First-principles data

At the HSE06 hybrid DFT level, Ti2ZrCoRh2 [I4mm, No. 107] (remark: doubtful: it includes the strain energy of another functional's geometry) shows an energy of mixing from Ti2ZrCo3 and Ti2ZrRh3 in the P4/mmm structure of -108.8 meV/atom.